DFT results

Hf2TiN in Immm, (010) surface, 8.1 Å film; PBEsol; γ_surf 2.1 J m⁻²
RbNaS (100) surface in P4/nmm, No. 129, 9.3 Å film; SCAN (remark: doubtful: it includes the strain energy of another functional's geometry); γ_surf 0.4 J m⁻²
La3ZnN in R-3c, (11-20) surface, 7.0 Å film; PBEsol; γ_surf 0.9 J m⁻²
RuPSe (010) surface in P2_1/c, No. 14, 5.9 Å film; HSE06 (remark: doubtful: it includes the strain energy of another functional's geometry); γ_surf 1.3 J m⁻²
Na2SrO2 (11-20) surface in P-3m1, No. 164, 9.4 Å film; r²SCAN+D3(BJ)-ATM; γ_surf 1.1 J m⁻²
YPt4Ge (001) surface in Pmma, No. 51, 6.8 Å film; PET-OMAD-S (machine-learned potential); γ_surf 0.9 J m⁻²
RuIr3 in P4/mmm, (110) surface, 7.6 Å film; r²SCAN; γ_surf 3.3 J m⁻²
BaRh2In in P63/mmc, (10-10) surface, 8.0 Å film; HSE06 (remark: doubtful: it includes the strain energy of another functional's geometry); γ_surf 1.1 J m⁻²
V3Cr (110) surface in P4/mmm, No. 123, 8.2 Å film; HSE06 (remark: doubtful: it includes the strain energy of another functional's geometry); γ_surf 2.8 J m⁻²
Ag2HgI4 (101) surface in I-42m, No. 121, 17.0 Å film; GAM (remark: doubtful: it includes the strain energy of another functional's geometry); γ_surf 0.1 J m⁻²
ZrNbN (100) surface in P4/nmm, No. 129, 9.9 Å film; PBEsol; γ_surf 2.5 J m⁻²
IrAsTe (001) surface in P2_1/c, No. 14, 12.4 Å film; PET-OMAD-S (machine-learned potential); γ_surf 1.0 J m⁻²
CsAuTeSe2 (001) surface in C2/c, No. 15, 10.9 Å film; r²SCAN; γ_surf 0.1 J m⁻²
Ir3Zn7 in C2/m, (100) surface, 6.7 Å film; PBEsol; γ_surf 2.0 J m⁻²
Hf2TaNbO8 (100) surface in Cmm2, No. 35, 10.2 Å film; HSE12s (remark: doubtful: it includes the strain energy of another functional's geometry); γ_surf 0.7 J m⁻²
Ba2GaSe in Cmcm, (001) surface, 9.1 Å film; vdW-DF-cx (remark: doubtful: it includes the strain energy of another functional's geometry); γ_surf 0.8 J m⁻²
Ni2SnAs (001) surface in Pmmn, No. 59, 6.5 Å film; mBEEF (remark: doubtful: it includes the strain energy of another functional's geometry); γ_surf 1.0 J m⁻²
HgZn2S2Se (11-20) surface in P3m1, No. 156, 6.0 Å film; HISS+SOC (remark: doubtful: it includes the strain energy of another functional's geometry); γ_surf 0.4 J m⁻²
Co3Zn (110) surface in P4/mmm, No. 123, 7.1 Å film; PBEsol; γ_surf 2.4 J m⁻²
Ni5Ga2Sb in I4/mmm, (100) surface, 7.5 Å film; LDA (remark: doubtful: it includes the strain energy of another functional's geometry); γ_surf 1.8 J m⁻²
MnFe2Ni3 (110) surface in Amm2, No. 38, 3.7 Å film; MEAM (force field); γ_surf 2.1 J m⁻²
CoPt3Ni3 (11-20) surface in R3m, No. 160, 6.6 Å film; EAM (force field); γ_surf 2.4 J m⁻²
Nb2WTiC4 (11-20) surface in R3m, No. 160, 7.7 Å film; BEEF-vdW (remark: doubtful: it includes the strain energy of another functional's geometry); γ_surf 3.1 J m⁻²
SrLa2Cu6 (10-10) surface in P6/mmm, No. 191, 12.8 Å film; PET-OMAD-S (machine-learned potential); γ_surf 1.0 J m⁻²